formula & case & functional & remark & result \\
\hline
antisite Si (Mo site, 1.5 Å deep) in Si-terminated Mo$_{3}$Si(110) & Si shifts off the site during geometry optimization & rev-vdW-DF2 & this method missed its lab check on pure metals & substitution energy (Si taken from solid Si, Mo returned to solid Mo) 0.42 eV; segregation energy (from the like site 4.1 Å deep, negative if this site is favored) -0.64 eV \\
gas-phase reaction Nb(nPr)Cl4 → NbCl4 + nPr & - & a collision-limit estimate on ωB97M(2)//PBE0-D3(BJ) & not checked against measurements & log10 of an upper bound on the high-pressure rate constant in s⁻¹ (200 °C) 2.0; log10 of an upper bound on the high-pressure rate constant in s⁻¹ (300 °C) 5.2; log10 of an upper bound on the high-pressure rate constant in s⁻¹ (400 °C) 7.4 \\